1. Mn substituting for Ru at the Σ7 (321)[-111] symmetric tilt grain boundary in CsCl-type RuAl, substituting for Ru 2.2 Å from the boundary plane, one solute atom per 1.00 nm²: DFT-r2SCAN (remark: not checked against measurements) E_seg relative to a substitutional site in bulk RuAl (negative if bound) -0.08 eV
2. substitutional W on an Al site at the metastable RuAl(110)/O-terminated α-quartz SiO2(0001) coincidence interface, one solute atom per 1.26 nm², with SiO2 strained 1.1% and -1% to fit a 10:6 surface-cell match at 0° rotation: RPBE (remark: not checked against measurements; an idealized interface, with no sites tried inside the SiO2; the partner has distorted; the clean interface may be only metastable; the host has moments that may be an artifact; the interface was relaxed in a higher electronic state) lowest segregation energy, referenced to a substitutional site in bulk RuAl (negative values favour segregation) 0.29 eV